Task: estimate the WC result for MoRuSi (P-62m) (remark: doubtful: it includes the strain energy of another functional's geometry).
Answer: formation energy -0.36 eV per atom

Q: What does DFT (PBEsol) give for Ba2PbZrO6 (P4/mmm)?
A: The formation energy is -2.66 eV per atom.